Calculated properties

At the DFT-r2SCAN level, BaH2Te2O8 in P21/c shows a mean atoms-in-molecules (AIM) basin volume for Ba of 25.2 Å3, a mean atoms-in-molecules (AIM) basin volume for H of 1.6 Å3, a mean atoms-in-molecules (AIM) basin volume for Te of 8.9 Å3 and a mean atoms-in-molecules (AIM) basin volume for O of 15.5 Å3.
At the DFT-r2SCAN level, Co2N in Pbcn shows a max. atomic-sphere spin moment ms of 1.11 Bohr magnetons, an average spin splitting in the highest 1 eV of occupied states of 0.037 eV, an average spin splitting within 1 eV above the conduction band minimum of 0.057 eV, a maximum spin polarisation of the current of 16 % and a stabilization energy of the best altermagnetic state over the best competing magnetic state of 1.9 meV per magnetic atom.
At the DFT-r2SCAN level, MnRu3Si2 in P4/mmm shows a mean atoms-in-molecules (AIM) basin volume for Mn of 10.3 Å3, a mean atoms-in-molecules (AIM) basin volume for Ru of 15.7 Å3 and a mean atoms-in-molecules (AIM) basin volume for Si of 9.4 Å3.
At the r2SCAN+U level, CrSn2F11 in Iba2 shows a number of electrons in occupied 2p states per F atom of 5.6 and an occupied F 2p band centre relative to the VBM of -3.10 eV.
According to DFT-r2SCAN, Ba2AcNpN4 in P2/m has a magnitude of ms(Np) with SOC of 1.55 Bohr magnetons and a total spin mag. moment incl. SO coupling of 1.61 μB per formula unit.
According to DFT-r2SCAN, Ba2EuAlO5 in P21 has an electron effective mass along the b axis of 2.9 m0.
At the r2SCAN+U+rVV10 level, Sr2NiBr6 in P21/c shows an average Bader charge of Sr of 1.61 e, an average Bader charge of Ni of 1.02 e and an average Bader charge of Br of -0.70 e.
At the r2SCAN+U level, Pb2CeMnO6 in C2/m shows a CBM effective mass of 27.00 m0.
According to DFT-r2SCAN, AgMgF4 in P21/c has an effective hole mass along a direction tilted 8° from the normal to the a–b plane of 13 m0 and a hole effective mass at 8° from the a axis of 41 m0.
At the DFT-r2SCAN level, EuTa2O6 in Pnma shows a max. atomic-sphere spin moment ms of 6.62 Bohr magnetons and a stabilization energy of the best altermagnetic state over the best competing magnetic state of -5.5 meV per magnetic atom.
At the DFT-r2SCAN level, Ba2Ag7Ga2 in C2/m shows a calculated band gap of 0.0 eV.
At the DFT-r2SCAN level, Cr2IrN in R3m shows an average volume per atom of 11 Å^3/atom.
At the DFT-r2SCAN level, K2CdCr2O8·2H2O in P-1 shows a C24 of 10.6 GPa, a C25 of 1.4 GPa, a C26 of 9.2 GPa, a C34 of 4.9 GPa, a C35 of -5.2 GPa and a C36 of -0.2 GPa.
At the DFT-r2SCAN level, V6BC3 in P21/m shows a N(EF) of 0.52 per eV per atom.
At the DFT-r2SCAN level, ZrCrGe in P-62m shows a calculated band gap of 0.0 eV.
According to DFT-HSE06, Cs3NpBr6 in P21/c has a calculated band gap of 3.8 eV.